Computed values

## amorphous Ga$_{2}$O$_{3}$ (a-Ga$_{2}$O$_{3}$), Ga atom (with a share of the trapped electrons; neighbours O at 1.92, 1.94 and 1.97 Å; nearest metal Ga at 2.87 Å; 1.43 Å from the defect) at an O vacancy (charge 0; the missing O was bonded to 4 Ga; nearest metals Ga at 1.4 Å, Ga at 2.0 Å, Ga at 2.1 Å, Ga at 2.2 Å and Ga at 3.4 Å)
LAK ΔSCF on r2SCAN geometries results
remark: not checked against measurements; a learned potential made the glass
XPS chemical shift ΔE$_{b}$ of the Ga 2p level relative to its mean in the defect-free film: -0.95 eV

## amorphous InGaZnO$_{4}$ with a low mass density of 4.75 g cm⁻³, Ga atom (neighbours O at 1.82, 1.82, 1.85 and 1.90 Å; nearest metal Zn at 3.25 Å; 3.27 Å from the defect) at interstitial H (charge +1; as a hydroxyl; nearest metals Ga at 2.5 Å, Ga at 2.7 Å, In at 2.8 Å, Ga at 3.3 Å and Ga at 3.9 Å)
HSE06 ΔSCF on r2SCAN geometries results
remark: not checked against measurements; a learned potential made the glass; includes a lasting rearrangement of the glass; without the cell's charged background, about 0.2 eV higher per unit of positive charge
XPS chemical shift ΔE$_{b}$ of the Ga 2p level relative to its mean in the defect-free film: -0.30 eV

## gallium arsenide (GaAs), F atom occupying an As lattice site, charge +2, atom: Ga with 1 F at 2.06 Å and 3 As at 2.42 to 2.49 Å, 2.1 Å from the defect
r2SCAN ΔSCF results
remark: such values missed their lab check, which had only other elements; one k-point can split like atoms by about 0.3 eV
change in gallium 2p binding energy from its perfect-crystal value: 0.99 eV
initial-state Ga 2p binding-energy shift with respect to the pristine crystal: 0.77 eV
screening contribution to the Ga 2p binding-energy shift with respect to the pristine crystal: 0.22 eV

## amorphous InGa$_{3}$Zn$_{2}$O$_{8}$ capped with amorphous HfO$_{2}$, Ga atom (bonded to 3 O at 1.82 to 1.84 Å and 1 N at 1.86 Å; bonded to the added N; 6.8 Å into the amorphous InGa3Zn2O8 from the interface) at an O vacancy with added N (charge -1; 6.2 Å into the amorphous InGa3Zn2O8 from the interface) in a stack
HSE06 ΔSCF results
remark: atoms' shifts narrowly missed their lab check; one small model of the interface; includes a wider rearrangement of the stack
core-level shift (CLS) of Ga 2p from its mean binding energy inside the pristine (defect-free) amorphous InGa$_{3}$Zn$_{2}$O$_{8}$: -0.88 eV